the reaction Ni(Me-amd)2(g) + 2 SiH(CH3)3(g) → Ni(s) + 2 [CH3][N]1[SiH]2[N]([CH3])[C]12[CH3](g) + 3 C2H6(g) (Me-amd: N,N'-dimethylacetamidinate) was studied in optB88-vdW//rev-vdW-DF2 (remark: this method missed its lab check, putting depositions too far uphill), where its ΔE_rxn (electronic) equals 1.21 eV, its free energy change of the reaction at 200 °C, 1 bar of each gas equals -0.06 eV, its free energy change of the reaction at 300 °C, 1 bar of each gas equals -0.33 eV and its free energy change of the reaction at 400 °C, 1 bar of each gas equals -0.59 eV.